First-principles data

We ran r2SCAN+rVV10 on the SrO-terminated, hydroxylated and reconstructed tetragonal SrTiO3(001) surface with two-Sr-bridging OH and lattice OH, after exchanging 1.7 OH per nm² for Cl (in-plane supercell area: 1.21 nm2) (remark: from a provisional projection) and found that its Cl-Sr ICOHP (avg.), added Cl attached to 2 Sr is -0.98 eV and its mean ICOBI per Cl–Sr bond, added Cl with 2 Sr neighbors is 0.15.